Calculated properties

At the rev-vdW-DF2 level, adsorbed CCO on Ni(111) shows a smallest bond length between C of the adsorbate and Ni of the surface of 1.89 angstrom, a C–C bond length in the adsorbate of 1.33 angstrom and an intra-adsorbate C–O bond length of 1.17 angstrom.